DFT results

Crystal, System, Method, Remark, Result
clean low-quartz SiO₂(0001) terminated by siloxane bridges, "band of the rock of CH3 bonded to N (the 2nd highest in wavenumber of 4 such; one mode per cell) at the reacting site after the step SiMe3(NMe2) → SiMe3* + NMe2*, 1.4 nm² supercell", PBEsol, "not checked against measurements; the product may have lower forms; rough, from few k-points", "infrared intensity (per cell, summed over both in-plane directions) 4.0 km/mol"
amorphous InGaZnO4 with 6.9 OH per nm², "band of the O-H stretch of OH bonded to Ga and In (one mode per cell) at the reacting site before the step O-H* + Si2Cl6 → O-Si(SiCl3)Cl2* + HCl (SiCl3 = trichlorosilyl), 1.2 nm² cell", r²SCAN+rVV10, "not checked against measurements; one small patch, and a learned potential made the glass", "infrared intensity (per cell, field normal to the surface) 13 km/mol"
"OH/H-terminated GaAs(110) (one OH on each surface Ga, one H on each surface As)", "band of the antisymmetric Mo-O stretch of O bonded to Mo (one mode per cell) at the reacting site after the step O-H* + MoO2Cl2 → O-MoO2Cl* + HCl, 1.4 nm² supercell", r²SCAN+rVV10, not checked against measurements; the product may have lower forms, "infrared intensity (per cell, field normal to the surface) 1.2 km/mol"
"hydroxylated monoclinic HfO2(001), with 7.6 bridging OH per nm²", "band of the antisymmetric Hf-O stretch of O bonded to three Hf (the highest in wavenumber of 3 such; one mode per cell) at the reacting site before the step O-H* + (O)2HfCl2* → (O)3HfCl* + HCl (earlier: HfCl4 binds at O-H and loses Cl as HCl, then the grafted group loses Cl as HCl to another O-H; one surface proton had also moved), 1.1 nm² cell", PBEsol, not checked against measurements, "infrared intensity (per cell, field normal to the surface) 84 km/mol"
clean Si(001)-2×1, "band of the bend of SiH bonded to three Si (2 modes per cell) at the reacting site after the step GeH4(g) → GeH3* + H* (at neighbouring atoms of two dimers in one row (bare Si and bare Ge)), 2.4 nm² cell", r²SCAN+rVV10, not checked against measurements; the product may have lower forms, "infrared intensity (per cell, field normal to the surface) 0.1 km/mol"
adsorbate-free Mo(110), "band of the C-H stretch of CH3 bonded to two Mo and Pt (the 3rd highest in wavenumber of 3 such; one mode per cell) at the reacting site after the step Pt(MeCp)Me3 → Pt(MeCp)Me2* + Me*, 1.1 nm² supercell", r²SCAN+rVV10, "not checked against measurements; other bonds also changed, which the equation doesn't show; the product may have lower forms", "infrared intensity (per cell, field normal to the surface) 1.1 km/mol"
adsorbate-free Rh(111), "band of the rock of CH3 bonded to C (mixed with the twist of CH2 bonded to C and Zn; twist of CH2 bonded to C and Rh; the highest in wavenumber of 4 such; 2 modes per cell) at the reacting site after the step ZnEt2 → ZnEt* + Et*, 1.0 nm² supercell", r²SCAN+rVV10, not checked against measurements; the product may have lower forms, "infrared intensity (per cell, field normal to the surface) 0.0 km/mol"
β-Si₃N₄(0001) surface terminated with 6.0 NH₂ and 6.0 NH per nm², "band of the symmetric N-H stretch of weakly hydrogen-bonded NH2 bonded to Hf and Si (the higher in wavenumber of 2 such; one mode per cell) at the reacting site before the step N-HfCl(NH2)2* + NH3 → N-Hf(NH2)3* + HCl (earlier: HfCl4 binds at N-H and loses Cl as HCl, then NH3 replaces the grafted group's Cl with NH2, releasing HCl (twice)), 1.5 nm² supercell", r²SCAN+rVV10, not checked against measurements, "infrared intensity (per cell, field normal to the surface) 0.2 km/mol"
adsorbate-free Ru(0001), "band of the twist of CH2 bonded to C and three Ru (one mode per cell) at the reacting site after the step ZnEt2 → ZnEt* + Et*, 1.0 nm² supercell", PBEsol, not checked against measurements; the product may have lower forms, "infrared intensity (per cell, field normal to the surface) 0.0 km/mol"
"(2×2)-O/Ir(111), 0.25 ML in fcc hollow sites", "band of the symmetric Ru-C stretch of CH bonded to two C and Ru (one mode per cell) at the reacting site after the step RuCp2 → Ru(C5H5)* + C5H5*, 1.0 nm² supercell", PBEsol, not checked against measurements; the product may have lower forms, "infrared intensity (per cell, field normal to the surface) 2.9 km/mol"
"hydroxylated α-Al2O3(1-102), with 4.1 terminal OH and 4.1 bridging OH per nm²", "band of the rock of CH3 bonded to Si (mixed with the antisymmetric Si-C stretch of CH3 bonded to Si; the 2nd highest in wavenumber of 3 such; 2 modes per cell) at the reacting site after the step O-H* + SiMe3(NMe2) → O-SiMe3* + HNMe2, 1.2 nm² cell", r²SCAN+rVV10, not checked against measurements; the product may have lower forms, "infrared intensity (per cell, field normal to the surface) 4.3 km/mol"
pristine β-Ga₂O₃(010), "band of the antisymmetric N-C stretch of CH3 bonded to N (mixed with the skeletal bend at Ga bonded to N and three O; one mode per cell) at the reacting site after the step SiMe3(NMe2) → SiMe3* + NMe2*, 1.4 nm² supercell", PBEsol, not checked against measurements; the product may have lower forms, "infrared intensity (per cell, field normal to the surface) 0.0 km/mol"
bare W(110), "band of the Ru-C stretch of C bonded to O, Ru and two W (the lower in wavenumber of 2 such; one mode per cell) at the reacting site after the step Ru(dmbd)(CO)3 → Ru(dmbd)(CO)2* + CO* (dmbd = 2,3-dimethylbutadiene), 1.1 nm² cell", PBEsol, not checked against measurements; the product may have lower forms, "infrared intensity (per cell, field normal to the surface) 0.7 km/mol"